| compound | symmetry | system | method | remark | result |
|---|---|---|---|---|---|
| β-Si3N4 | P63/m | B on Si's site, charge -1, Cs symmetry, local vibrational mode: the 2nd highest of 3, mostly of atoms other than the defect's B, in a phonon gap | RPBE at r²SCAN's lattice | its lab check passed, but had no case like this | harmonic wavenumber 797 cm-1 |
| manganese-doped ZrO2, monoclinic P21/c polymorph, 3.12% cation-site substitution, 1.56% of O sites vacant as compensation | - | cell and ions relaxed to zero stress, single Zr31MnO63 SQS cell | hybrid DFT (HSE06) | - | mean static permittivity (at fixed strain) 19.0; lowest principal static permittivity (at fixed strain) 16.3; middle principal static permittivity (at fixed strain) 19.7; highest principal static permittivity (at fixed strain) 21.0 |
| amorphous oxide with a metal composition of In:Ga:Zn = 4:2:3 | - | O atom (bonded to 2 In and 1 Zn at 2.06 to 2.14 Å), melt-quench model no. 2, without defects | LAK on r²SCAN geometries | such values missed their lab check; a learned potential made the glass | quadrupole coupling C_Q of ¹⁷O 4.35 MHz |
| cyclopentadienyl detachment step on Al–Rh-terminated RhAl(110) (Al(N(CH3)2)2(Cp)* → Al(N(CH3)2)2* + (Cp)*) | - | - | RPBE//rev-vdW-DF2 | this method puts whole depositions too far uphill | reaction energy (each species adsorbed separately) -1.03 eV |